CsNaHgTe₂ (cesium sodium mercury telluride) [I4̄m2, tetragonal], Vac_Hg⁰ defect, 45-atom supercell, referenced to the pure elements
functional: SevenNet-0 (machine-learned potential)
ΔEf: 0.5 eV

A15 Nb₃Pt, Hf_Nb defect, site fraction 1/24
functional: HSE
density of states within about 0.4 eV of the Fermi energy: 0.807 states/eV per atom